Relaxed structures from a DFT study of Cu on In's site at the P core of the 30° Shockley partial in InP (F-43m)

They can include metastable forms and reference structures, such as a clean host or a free molecule. Learned potentials proposed many of the starting structures, and made any amorphous part.

The defect in the dipole's cell (CuIn287P288, charge -2), relaxed in r2SCAN:
576
Lattice="22.3452 -20.4671 0.9988 21.172 20.4671 -0.9253 0 0 16.707" pbc="T T T"
P 13.005 9.786 -0.407
In 27.549 7.224 -0.257
P 27.514 9.777 -0.256
In 15.432 10.628 -0.276
In 29.907 10.658 -0.341
P 17.893 6.387 -0.229
P 25.142 6.374 -0.197
In 20.31 7.228 -0.193
P 20.287 9.783 -0.208
In 22.701 10.636 -0.202
P 15.469 13.191 -0.25
P 22.708 13.19 -0.162
In 17.894 14.043 -0.171
In 25.117 14.059 -0.193
In 25.215 3.819 -0.137
P 17.972 16.6 -0.078
P 25.152 16.604 -0.111
In 20.401 17.471 -0.054
In 15.833 0.44 0.035
In 22.934 0.412 0.022
P 13.505 -0.476 0.148
In 27.996 -2.983 0.233
In 13.522 -3.025 0.294
P 30.529 -7.233 0.391
P 32.977 -3.743 0.367
In 11.165 -6.529 0.492
In 32.949 -6.325 0.483
P 11.204 -4.022 0.523
P 8.734 -7.275 0.625
In 6.357 -2.899 0.76
In 35.419 -2.928 0.848
In 4.163 0.424 1.001
P 6.511 -0.385 1.066
P 42.97 -0.439 1.103
In 40.58 0.422 1.168
P 35.621 -0.395 1.279
P 4.433 2.982 1.253
In 6.921 3.73 1.409
P 6.931 6.333 1.437
In 35.929 3.887 1.518
P 35.969 6.439 1.558
In 9.35 7.186 1.625
P 9.808 -0.514 1.681
P 11.878 2.906 1.726
P 33.522 3.128 1.688
In 31.145 7.293 1.702
P 31.128 9.836 1.73
In 11.791 10.665 1.664
In 14.268 3.812 1.843
P 14.24 6.377 1.761
P 28.762 6.387 1.826
In 16.659 7.223 1.849
P 16.654 9.784 1.822
In 26.313 10.639 1.839
In 28.825 3.827 1.886
P 21.524 6.377 1.902
In 23.935 7.227 1.892
P 23.906 9.781 1.882
In 19.073 10.633 1.88
P 19.097 13.191 1.919
P 26.312 13.188 1.876
In 21.514 14.051 1.936
P 31.264 -0.455 1.977
P 19.179 2.976 1.952
P 26.426 2.968 1.955
In 21.59 3.821 1.967
P 21.578 16.604 2.03
In 23.996 17.482 2.003
P 24.172 -0.443 2.108
In 12.138 0.36 2.132
In 19.334 0.425 2.132
In 26.573 0.414 2.069
P 16.938 -0.425 2.184
P 19.536 -17.483 2.298
In 21.95 -16.627 2.253
P 22.012 -14.065 2.337
In 24.436 -13.225 2.348
In 21.993 -6.395 2.34
P 21.925 -3.839 2.262
In 17.086 -2.978 2.299
In 24.339 -2.996 2.269
In 33.51 0.66 2.33
In 17.203 -13.193 2.398
P 24.448 -10.659 2.374
P 17.201 -10.638 2.426
In 19.611 -9.795 2.377
In 26.872 -9.818 2.419
P 26.857 -7.254 2.385
P 19.581 -7.238 2.358
In 14.742 -6.394 2.448
P 14.697 -3.842 2.409
P 29.232 -3.841 2.355
In 31.653 -2.953 2.392
In 29.279 -6.401 2.459
In 9.921 -2.967 2.474
P 31.727 -10.695 2.561
In 12.371 -9.806 2.567
P 12.35 -7.261 2.609
P 34.164 -7.222 2.599
In 7.535 -6.394 2.718
In 36.599 -6.401 2.826
P 7.553 -3.868 2.782
Cu 7.837 0.422 2.783
P 36.662 -3.84 2.918
In 39.112 -3.008 3.017
P 2.992 -0.434 3.1
P 39.373 -0.458 3.237
In 0.616 0.43 3.162
In 36.984 0.374 3.349
P 8.134 2.679 3.405
P 37.101 2.96 3.57
In 10.478 3.673 3.719
P 10.581 6.284 3.724
In 34.774 7.273 3.664
In 32.38 3.988 3.804
P 32.344 6.516 3.794
In 12.982 7.198 3.829
P 13.005 9.78 3.77
In 29.924 10.671 3.831
P 17.885 6.373 3.949
In 27.555 7.242 3.916
P 27.525 9.795 3.917
In 15.427 10.633 3.9
P 15.457 13.199 3.927
P 15.517 2.971 3.966
P 30.035 2.967 3.962
In 17.939 3.814 4.024
In 25.215 3.823 4.036
P 25.151 6.379 3.977
In 20.303 7.223 3.985
P 20.289 9.781 3.968
In 22.703 10.641 3.973
P 22.725 13.198 4.012
In 17.884 14.043 4.009
In 25.136 14.077 3.975
In 30.122 0.387 4.104
P 22.813 2.97 4.062
P 17.95 16.6 4.112
P 25.22 16.627 4.058
In 20.376 17.466 4.124
P 27.731 -0.453 4.196
P 20.577 -0.438 4.206
In 15.63 0.424 4.229
In 22.97 0.417 4.187
P 23.142 -17.476 4.338
In 25.582 -16.641 4.343
In 20.713 -2.99 4.345
In 18.324 -16.631 4.395
P 25.64 -14.07 4.436
In 20.804 -13.214 4.43
P 23.207 -7.247 4.436
In 18.372 -6.393 4.449
P 18.312 -3.84 4.379
P 25.562 -3.85 4.377
In 27.982 -2.997 4.418
P 13.203 -0.432 4.358
P 18.391 -14.066 4.473
In 28.073 -13.232 4.5
P 20.814 -10.651 4.463
P 28.094 -10.659 4.518
In 15.999 -9.796 4.526
In 23.232 -9.808 4.458
P 15.971 -7.245 4.518
In 25.628 -6.408 4.462
P 32.991 -3.73 4.541
In 13.451 -2.977 4.476
P 13.599 -10.652 4.621
In 30.52 -9.805 4.628
P 30.534 -7.227 4.567
In 11.101 -6.328 4.664
In 32.953 -6.317 4.657
P 11.034 -3.747 4.67
P 8.728 -7.25 4.793
P 6.847 -0.348 4.804
In 6.453 -2.873 4.895
In 35.46 -2.97 5.019
In 4.407 0.399 5.105
In 33.595 0.654 5.13
P 42.889 -0.442 5.288
In 40.504 0.427 5.371
P 4.472 2.971 5.413
In 6.943 3.77 5.392
P 35.841 -0.471 5.483
P 6.939 6.353 5.585
In 35.955 3.896 5.676
P 35.978 6.446 5.74
In 9.361 7.19 5.773
In 11.793 10.668 5.836
P 11.824 2.884 5.905
P 33.566 3.105 5.861
P 14.225 6.354 5.941
In 31.139 7.303 5.9
P 31.126 9.844 5.911
In 14.244 3.783 6.026
In 28.813 3.832 6.029
P 28.756 6.391 5.998
In 16.647 7.211 6.023
P 16.649 9.775 5.995
In 26.312 10.631 6.014
P 19.186 2.974 6.124
P 26.417 2.969 6.129
In 21.596 3.82 6.141
P 21.526 6.375 6.077
In 23.937 7.224 6.065
P 23.904 9.778 6.058
In 19.07 10.627 6.053
P 19.099 13.186 6.09
P 26.302 13.181 6.056
In 21.516 14.051 6.103
In 24.002 17.492 6.142
P 31.47 -0.383 6.179
P 21.585 16.607 6.191
P 16.958 -0.435 6.275
P 24.146 -0.448 6.3
In 19.35 0.423 6.266
In 26.536 0.414 6.27
In 21.936 -16.623 6.428
P 21.922 -3.841 6.448
P 19.518 -17.48 6.475
P 22.006 -14.061 6.513
In 24.428 -13.212 6.516
P 24.449 -10.649 6.549
P 19.579 -7.238 6.543
In 21.992 -6.397 6.521
P 14.701 -3.855 6.531
P 29.259 -3.818 6.529
In 17.089 -2.986 6.453
In 24.335 -2.998 6.451
In 17.21 -13.189 6.574
P 17.202 -10.635 6.611
In 19.612 -9.794 6.557
In 26.874 -9.808 6.596
P 26.867 -7.242 6.562
In 14.749 -6.407 6.604
In 29.291 -6.383 6.635
In 31.682 -2.909 6.568
In 12.078 0.403 6.555
P 31.73 -10.693 6.734
In 12.371 -9.813 6.7
P 12.35 -7.267 6.691
P 34.162 -7.221 6.775
In 7.526 -6.42 6.897
In 9.922 -3.088 6.91
In 36.596 -6.403 7.016
P 7.518 -3.882 6.979
P 36.65 -3.845 7.126
In 7.64 0.409 7.126
In 39.092 -2.994 7.206
P 3.032 -0.417 7.158
In 0.639 0.431 7.268
P 39.314 -0.441 7.46
In 36.924 0.453 7.604
P 8.084 2.94 7.574
P 9.912 -0.62 7.735
P 37.102 3.009 7.761
In 34.761 7.286 7.84
In 10.539 3.72 7.927
P 10.572 6.311 7.901
P 13.005 9.785 7.945
In 32.366 3.906 7.952
P 32.352 6.459 7.961
In 12.986 7.207 8.005
In 29.907 10.655 8.011
P 15.548 2.975 8.137
P 29.999 3.001 8.127
P 17.892 6.387 8.123
In 27.549 7.223 8.096
P 20.285 9.782 8.145
P 27.513 9.777 8.095
In 15.432 10.628 8.076
In 22.699 10.633 8.149
P 15.469 13.191 8.103
In 30.177 0.452 8.209
P 22.809 2.966 8.242
In 17.957 3.833 8.194
In 25.215 3.819 8.216
P 25.142 6.373 8.156
In 20.309 7.227 8.159
P 22.703 13.188 8.19
In 17.895 14.043 8.18
In 25.111 14.047 8.152
P 25.135 16.597 8.234
P 27.783 -0.436 8.342
P 17.971 16.601 8.275
In 20.4 17.472 8.294
P 20.529 -0.433 8.391
In 15.844 0.439 8.384
In 22.934 0.412 8.375
P 23.15 -17.477 8.501
In 25.587 -16.63 8.484
In 20.695 -2.986 8.523
P 13.51 -0.479 8.487
In 18.336 -16.621 8.581
P 25.638 -14.066 8.6
In 20.807 -13.21 8.609
P 20.82 -10.649 8.641
In 23.236 -9.804 8.636
P 23.215 -7.244 8.612
In 18.358 -6.389 8.628
In 25.635 -6.4 8.637
P 18.289 -3.832 8.558
P 25.576 -3.841 8.552
In 13.538 -3.031 8.645
In 27.996 -2.982 8.587
P 18.396 -14.059 8.653
In 28.073 -13.241 8.659
P 28.094 -10.667 8.691
In 15.983 -9.792 8.705
P 15.95 -7.236 8.7
P 30.53 -7.232 8.744
P 32.977 -3.742 8.721
P 13.571 -10.624 8.798
In 30.519 -9.811 8.801
In 11.172 -6.558 8.836
In 32.95 -6.325 8.835
P 11.219 -4.047 8.846
P 8.732 -7.274 8.968
In 6.356 -2.992 9.084
In 35.419 -2.928 9.201
P 6.41 -0.434 9.204
In 4.072 0.454 9.333
P 42.973 -0.437 9.447
In 40.58 0.422 9.518
P 35.622 -0.395 9.633
P 4.412 2.996 9.6
In 6.872 3.815 9.646
P 6.922 6.38 9.776
In 35.929 3.888 9.872
P 35.969 6.44 9.912
P 9.967 -0.634 9.978
P 33.522 3.128 10.042
In 9.359 7.193 9.964
In 11.793 10.667 10.015
P 11.885 2.919 10.068
P 14.241 6.38 10.114
In 31.145 7.294 10.056
P 31.127 9.838 10.084
In 14.29 3.818 10.194
In 28.825 3.827 10.24
P 28.762 6.387 10.18
In 16.662 7.225 10.202
In 23.935 7.225 10.245
P 16.654 9.785 10.176
P 23.905 9.78 10.235
In 19.074 10.633 10.233
In 26.313 10.634 10.191
P 26.307 13.186 10.228
P 31.264 -0.454 10.33
P 19.179 2.975 10.304
P 26.426 2.969 10.309
In 21.591 3.821 10.32
P 21.523 6.376 10.255
P 19.095 13.191 10.273
In 21.512 14.049 10.289
In 26.573 0.414 10.423
P 21.572 16.604 10.382
In 23.989 17.472 10.352
P 16.938 -0.426 10.538
P 24.172 -0.444 10.461
In 12.234 0.406 10.495
In 19.336 0.425 10.486
In 21.949 -16.626 10.601
P 21.925 -3.839 10.616
In 24.339 -2.996 10.623
P 19.536 -17.483 10.651
P 22.01 -14.064 10.69
In 24.432 -13.221 10.694
P 24.447 -10.657 10.727
In 19.611 -9.795 10.73
P 26.857 -7.253 10.739
P 19.581 -7.238 10.712
In 21.994 -6.396 10.693
P 29.232 -3.841 10.709
In 17.093 -2.979 10.652
In 31.653 -2.953 10.746
In 33.51 0.66 10.684
In 17.203 -13.193 10.751
P 17.201 -10.638 10.78
In 26.871 -9.817 10.77
In 14.745 -6.399 10.802
In 29.279 -6.401 10.813
P 14.701 -3.845 10.763
In 9.959 -3.094 10.832
P 31.727 -10.691 10.913
In 12.372 -9.811 10.921
P 12.351 -7.264 10.964
P 34.164 -7.221 10.952
In 7.535 -6.423 11.07
P 7.555 -3.877 11.131
In 36.6 -6.401 11.179
In 7.814 0.425 11.158
P 36.662 -3.84 11.272
In 39.112 -3.008 11.37
P 2.984 -0.437 11.45
In 0.598 0.43 11.514
P 39.376 -0.458 11.589
In 36.986 0.374 11.702
P 8.131 2.928 11.737
P 37.101 2.96 11.924
In 34.774 7.274 12.019
In 10.587 3.712 12.103
P 10.582 6.304 12.08
P 32.344 6.517 12.147
P 13.005 9.784 12.124
In 32.38 3.988 12.158
In 12.995 7.206 12.186
In 29.924 10.671 12.186
P 15.521 2.97 12.322
P 30.035 2.967 12.316
P 17.886 6.373 12.303
P 25.151 6.38 12.331
In 20.304 7.222 12.339
In 27.556 7.242 12.269
P 20.287 9.78 12.322
P 27.524 9.796 12.272
In 15.429 10.634 12.254
In 22.702 10.637 12.328
P 15.457 13.199 12.281
In 25.131 14.059 12.334
P 22.813 2.97 12.415
In 17.944 3.814 12.378
In 25.215 3.823 12.389
P 22.719 13.194 12.367
In 17.884 14.043 12.364
P 25.196 16.615 12.414
P 27.731 -0.453 12.549
In 22.97 0.417 12.54
In 30.122 0.387 12.458
P 17.949 16.6 12.466
In 20.375 17.467 12.481
P 20.577 -0.438 12.56
In 15.643 0.423 12.591
P 23.137 -17.476 12.691
In 18.325 -16.631 12.749
In 25.566 -16.624 12.697
P 25.563 -3.851 12.731
P 18.313 -3.84 12.734
In 20.714 -2.991 12.699
P 13.209 -0.43 12.729
P 18.392 -14.066 12.827
P 25.633 -14.062 12.79
In 20.804 -13.214 12.784
P 20.814 -10.651 12.817
In 23.231 -9.807 12.812
P 23.207 -7.247 12.79
In 18.373 -6.394 12.803
In 25.629 -6.409 12.817
In 13.463 -2.98 12.831
In 27.982 -2.997 12.772
In 28.062 -13.222 12.859
P 28.093 -10.654 12.872
In 15.999 -9.796 12.88
P 15.971 -7.246 12.873
P 30.534 -7.227 12.92
P 32.991 -3.731 12.895
P 13.598 -10.65 12.978
In 30.521 -9.805 12.983
In 11.108 -6.343 13.029
In 32.954 -6.317 13.011
P 11.047 -3.758 13.05
P 8.728 -7.247 13.155
In 6.444 -2.986 13.271
In 35.461 -2.97 13.372
P 6.749 -0.434 13.368
In 4.309 0.415 13.494
In 33.596 0.653 13.483
P 42.892 -0.442 13.648
In 40.504 0.426 13.725
P 35.842 -0.471 13.836
P 4.451 2.976 13.77
In 6.897 3.799 13.843
P 6.934 6.37 13.944
In 35.955 3.896 14.03
P 35.978 6.445 14.094
In 9.364 7.192 14.145
P 33.566 3.105 14.214
In 11.793 10.669 14.193
P 11.835 2.883 14.281
P 14.226 6.357 14.298
In 31.139 7.304 14.254
P 16.649 9.776 14.349
P 31.126 9.845 14.266
In 14.257 3.786 14.387
In 28.813 3.833 14.382
P 21.526 6.376 14.431
P 28.756 6.392 14.352
In 16.65 7.213 14.378
In 23.937 7.224 14.419
P 23.905 9.778 14.412
In 19.071 10.627 14.408
In 26.313 10.632 14.37
P 19.098 13.185 14.445
P 26.303 13.181 14.415
P 31.47 -0.383 14.533
P 19.187 2.975 14.48
P 26.417 2.969 14.482
In 21.597 3.82 14.496
In 21.515 14.048 14.462
P 21.582 16.604 14.546
In 24 17.483 14.519
P 16.96 -0.435 14.636
In 19.352 0.424 14.621
In 26.536 0.415 14.623
P 24.146 -0.447 14.654
P 19.519 -17.481 14.829
In 21.936 -16.623 14.788
P 21.922 -3.841 14.803
In 17.088 -2.987 14.809
In 24.335 -2.998 14.805
P 22.006 -14.061 14.868
In 17.21 -13.189 14.928
In 24.427 -13.212 14.88
P 24.449 -10.649 14.904
In 19.612 -9.794 14.911
P 19.579 -7.237 14.897
P 26.867 -7.245 14.917
In 21.992 -6.397 14.875
P 14.7 -3.853 14.891
P 29.259 -3.819 14.882
In 31.682 -2.909 14.922
In 12.058 0.389 14.933
P 17.202 -10.635 14.966
In 26.876 -9.812 14.957
In 14.749 -6.404 14.96
In 29.291 -6.384 14.989
P 31.729 -10.692 15.089
In 12.37 -9.81 15.059
P 12.351 -7.264 15.059
P 34.162 -7.221 15.129
In 7.528 -6.42 15.268
In 9.918 -3.064 15.289
In 36.596 -6.404 15.37
P 7.521 -3.883 15.372
P 36.65 -3.845 15.48
In 39.092 -2.994 15.561
P 3.025 -0.429 15.553
In 0.637 0.43 15.638
In 7.634 0.423 15.668
P 39.315 -0.441 15.815
In 36.925 0.453 15.958
P 8.084 2.954 15.953
P 9.915 -0.61 16.126
P 37.102 3.009 16.114
In 34.761 7.286 16.194
In 10.546 3.719 16.311
In 32.366 3.906 16.306
P 10.571 6.312 16.263
P 32.352 6.459 16.314
In 12.985 7.208 16.365
P 15.548 2.976 16.497
P 29.999 3.001 16.481
In 17.956 3.833 16.55
In 30.177 0.452 16.562
P 22.809 2.966 16.596
P 20.53 -0.433 16.746
P 27.783 -0.436 16.695
P 23.151 -17.477 16.858
In 18.336 -16.621 16.936
In 25.589 -16.635 16.876
P 18.288 -3.832 16.914
P 25.576 -3.842 16.905
In 20.694 -2.986 16.877
P 18.396 -14.059 17.007
P 25.641 -14.069 16.958
In 28.08 -13.255 17.048
In 20.807 -13.21 16.966
P 20.82 -10.649 16.994
In 23.237 -9.805 16.992
P 23.215 -7.245 16.966
In 18.357 -6.388 16.982
In 25.635 -6.401 16.992
P 28.096 -10.676 17.05
In 15.983 -9.79 17.059
P 15.95 -7.235 17.054
P 13.572 -10.625 17.154
In 30.518 -9.812 17.16
